Calculated properties

reaction Ru(C6H6)(chd)* + O* → Ru(cyclo[CCHCHCHCHCH])(chd)* + OH* on Ru(0001), chd: 1,3-cyclohexadiene; rev-vdW-DF2 (remark: this method missed its lab check); barrier height from the separately adsorbed reactants 1.47 eV
reaction Mo(Cp)* + H* → Mo* + CpH* on Mo(110); RPBE//rev-vdW-DF2 (remark: the saddle is only one stage's, and another may be higher; the barrier may be far too high, as the path may not begin at the reactant's lowest pose; DFT didn't follow the whole path); barrier height from the separately adsorbed reactants 0.80 eV